Computed values

crystal; symmetry; theory; remark; Poisson's ratio (Hill); polycrystalline longitudinal sound velocity [km s⁻¹]
Fe6NiPtN2; Fm-3m; DFT-r2SCAN; doubtful: two programs disagree under PBEsol; 0.364; 5.680